DFT results

Calculations on KAg3Cu4Al8Te16 in I-4 with HSEsol yield a bandgap calculated with spin–orbit coupling (SOC) of 1.83 eV, a density ρ of 5.12 g/cc and a formation energy with respect to competing phases of 58 meV per atom.
Calculations on Sn16Sb(BF4)7F28 in Cm with HSE06 yield a bandgap calculated with spin–orbit coupling (SOC) of 4.62 eV.
Calculations on Pb7CdTi8O24 in Pm-3m with HSE06 yield a bandgap calculated with spin–orbit coupling (SOC) of 2.67 eV and a density ρ of 8.08 g/cc.
Calculations on CSe15O32 in Cm with HSE06+D3 yield a bandgap calculated with spin–orbit coupling (SOC) of 4.62 eV, a density ρ of 4.16 g/cc and a formation energy with respect to competing phases of 30 meV per atom.